BiMgTaO6 (space group P42nm, No. 102), (110) facet / band alignment in G0W0 (on r2SCAN's bands) / G0W0 ionization potential: 8.89 eV / electron affinity from one-shot GW: 5.95 eV
GeAs2O7 (space group P-1), (-141) surface / band alignment in G0W0 (on r2SCAN's bands) / G0W0 ionization potential: 11.90 eV / one-shot GW electron affinity at the most stable facet: 5.96 eV
HgF2 (space group P42/mnm), (101) surface / band alignment in G0W0 (on r2SCAN's bands) / G0W0 ionization potential: 9.54 eV / one-shot GW electron affinity at the most stable facet: 5.86 eV
alpha-PbO2-type GeO2 (space group Pbcn, No. 60), (100) facet / band alignment in G0W0 (on r2SCAN's bands) / G0W0 ionization potential: 10.67 eV / electron affinity from one-shot GW: 5.95 eV
Cs3AuI2 (space group Amm2, No. 38), (100) facet / band alignment in G0W0 (on r2SCAN's bands) (remark: about 3.1 eV more on a face of like energy; a learned potential puts a cut that couldn't be used 0.07 J/m² lower) / G0W0 ionization potential: 4.43 eV / electron affinity from one-shot GW: 0.07 eV / G0W0 hole injection barrier from silicon at the most stable surface: -1.50 eV
Bi2SF4 (space group Cmc21, No. 36), (010) facet / band alignment in G0W0 (on r2SCAN's bands) / G0W0 ionization potential: 8.35 eV / one-shot GW electron affinity at the most stable facet: 5.15 eV
TlGa2(BO3)3 (space group C2/c), (10-2) surface / band alignment in G0W0 (on r2SCAN's bands) / G0W0 ionization potential: 9.33 eV / one-shot GW electron affinity at the most stable facet: 4.33 eV
Rb4Y2CdHfO8 (space group P312), (0001) surface / band alignment in G0W0 (on r2SCAN's bands) / G0W0 ionization potential: 2.72 eV / electron affinity from one-shot GW: -2.57 eV
Ag2Al2TeSe3 (space group C2, No. 5), (001) facet / band alignment in G0W0 (on r2SCAN's bands) (remark: from the mean of two faces 0.3 eV apart) / G0W0 ionization potential: 6.67 eV / one-shot GW electron affinity at the most stable facet: 4.18 eV
Cs2RbAl2AsSe3 (space group Pnma, No. 62), (101) facet / band alignment in G0W0 (on r2SCAN's bands) / G0W0 ionization potential: 3.93 eV / one-shot GW electron affinity at the most stable facet: 0.57 eV
RbLi2Bi2SbTe3Se3 (space group C2/m, No. 12), (001) facet / band alignment in G0W0 (on r2SCAN's bands) / G0W0 ionization potential: 2.64 eV / electron affinity from one-shot GW: 0.98 eV
Hg3Cd4O6(OH)Cl (space group C2/m), (001) surface / band alignment in G0W0 (on r2SCAN's bands) (remark: the crystal distorts in a learned potential) / G0W0 ionization potential: 9.12 eV / one-shot GW electron affinity at the most stable facet: 6.68 eV